First-principles data

With r²SCAN, we obtain for La2Rh6Sb [C2/m] a shortest Rh–Rh distance of 2.62 angstrom, a d_NN(Rh–Sb) of 2.63 angstrom and a d_NN(La–Rh) of 2.91 angstrom. Calculations on Ag2MgNpS4 [P2/m] with r²SCAN yield a d_NN(Mg–S) of 2.62 angstrom, a d_NN(Np–S) of 2.67 angstrom and a d_NN(Ag–S) of 2.70 angstrom. Calculations on FrLiS [P4/nmm, tetragonal] with r2SCAN+rVV10 yield a d_NN(Li–S) of 2.54 angstrom and a d_NN(Fr–S) of 3.49 angstrom. Calculations on Cs2NbCl6 [Fm-3m] with r2SCAN+rVV10 yield a d_NN(Nb–Cl) of 2.43 angstrom and a d_NN(Cs–Cl) of 3.62 angstrom.